compound	method	remark	lowest hopping diffusion barrier [eV]
a single Al adatom on Cu(111) under 1.5% of biaxial tension	DFT-PBEsol	not checked against measurements	0.047
a single Cu adatom on Ru(0001) under 1.5% of biaxial tension	RPBE	not checked against measurements	0.108